First-principles data

compound; symmetry; case; functional; remark; result
VWFe2; -; (110) film, about 8 Å thick; HSE12s; -; calculated band gap 0.00 eV
Nb2PdSi2; P4/mbm; (100) slab, 12.8-Å-thick slab; PBEsol; -; surface energy 2.62 J/m²
Na2LaSbTe3S; Pm; -; PBEsol; -; "transverse speed of sound in a polycrystal 1.743 km/s; elastic Debye temperature 185.5 K"
Al6AsN5; P31m; -; SG4; -; formation energy -1.07 eV per atom
Cu3AsS4; P-43m; neutral K in an interstitial position (K_i), 32-atom host supercell, chemical potentials taken from the elemental phases; PBEsol; -; formation energy 1.15 eV
La3Zn2; I4/mmm; (101) slab, 7.3-Å-thick slab; HSE06; doubtful: it includes the strain energy of another functional's geometry; surface energy 0.93 J/m²
CoCu5Sn6; R-3; (11-20) slab, 10.6-Å-thick slab; LDA; doubtful: it includes the strain energy of another functional's geometry; surface energy 1.14 J/m²
BaAu2Ga2; I4/mmm; (100) slab, 4.5-Å-thick slab; HSE06; -; density of states within about 0.2 eV of the Fermi level 0.569 states/eV per atom
Fe11Si5; Pm-3m; -; LDA; -; "density of states within about 0.4 eV of the Fermi level 0.826 states/eV per atom; spin polarisation near the Fermi level 31.72 %; largest spin moment on one atom 2.508 μB"
Y2Cr3FeCo2C2; Fmmm; -; PET-OMat-S (machine-learned potential); not the ground state; "shear modulus (Hill average) 71.73 GPa; Young's modulus (Hill average) 182.5 GPa; highest zone-centre vibration of the computed cell 560.5 cm⁻¹; energy of mixing from YFe2CoC and YCr2CoC in the P4/mmm structure 7.238 meV/atom; Poisson's ratio (Hill average) 0.272; longitudinal speed of sound in a polycrystal 5.769 km/s"
B5P2AsBi2; P1; -; r²SCAN; -; volume 15.1 Å³ per atom
La3RhAl3Sn2; P-62m; (10-10) slab, 19.3-Å-thick slab; HSE06; -; density of states within about 0.2 eV of the Fermi level 0.365 states/eV per atom
Ga3Al3P4As2; Cm; neutral Ga-on-As antisite (Ga_As) (site 2 of 2), 36-atom host supercell, chemical potentials taken from the elemental phases; PBEsol; doubtful; formation energy 2.62 eV
VPt12Pd3; P4/mmm; -; PBEsol+DMFT; -; "largest lasting moment of a d shell in the paramagnet 0.444 μB; largest instantaneous moment of a d shell 1.900 μB"
ScCoSn4; Fmmm; -; PBEsol; -; density of states within about 0.4 eV of the Fermi level 0.540 states/eV per atom
ZrPd6Si4; P-6m2; -; HISS; -; density of states within about 0.4 eV of the Fermi level 0.291 states/eV per atom